compound	space group	theory	result
Ba3Tb2O5Cl2	I4/mmm	HSE	calculated gap between filled and empty levels 3.517 eV; largest spin moment on one atom 5.854 μB
La5Ni5Cu2	C2/m	GGA-PBEsol	density of states within about 0.4 eV of the Fermi level 0.690 states/eV per atom